With RS-DDH, we obtain for InGaO3 (Cmc21) a calculated minimum direct band gap of 4.144 eV. In the lab, InGaO3 (β-Ga2O3 type, C2/m) shows a band gap of 3.3 eV (approximate).

With r2SCAN, we obtain for CdIn2SnO6 (R3) (+1.5% uniaxial strain along [1-100]) a calculated minimum direct band gap of 1.631 eV.

With LDA, we obtain for LiZrRhSn (F-43m) (remark: without LO-TO splitting) a highest phonon wavenumber at q = 0 (without LO–TO splitting) of 397 1/cm.

With HSE06, we obtain for InGaNBi (P3m1) a lowest zone-centre optic mode frequency (negative when imaginary) of 31.36 1/cm.

Calculations on TaCo2Ga (Fm-3m) ((001) in-plane biaxial strain of -2.4%) with r2SCAN yield a calculated energy gap of 0.00 eV.

With HSE06, we obtain for ScCuOSe (P4/nmm) (lattice fixed to that of ScCuOS) a calculated minimum direct band gap of 2.759 eV.

Calculations on Fr2Ga2P2O (C2/m) (on the lattice of Fr2Ga2As2O) with HSE06 yield an avg. NN distance rNN of 2.460 Å and an average distance from the P site to its 3 nearest neighbors of 2.470 Å.

Calculations on InNiSn (P4/nmm) with r2SCAN yield a crystal density of 8.346 g/cc, an avg. NN distance rNN of 2.696 Å, a unit cell dimension a of 4.384 Å, a lattice parameter c of 6.050 Å and an average distance from the In site to its 9 nearest neighbors of 2.912 Å.

Calculations on Pd8Te (I4/mmm) (uniaxially strained by +2% along [001], zero transverse strain) with optB88-vdW yield a mean density of states in a window of roughly ±0.2 eV centred on EF of 1.076 states/eV per atom.

Calculations on Na6OTe2 (P-3m1) with PBEsol+D4 (remark: doubtful) yield a hole conductivity effective mass (directional harmonic mean) of 1.016 m0.

Calculations on KGaSnS4 (I-4) ((001) in-plane biaxial strain of -0.75%) with HSE06 yield a calculated energy gap of 3.59 eV. Experiment gives unstrained KGaSnS4 (cubic, Pa-3) a band gap of 2.1 eV.

With mBEEF, we obtain for CdZnSnSe4 (I-4) an electron band mass of 0.18 m0.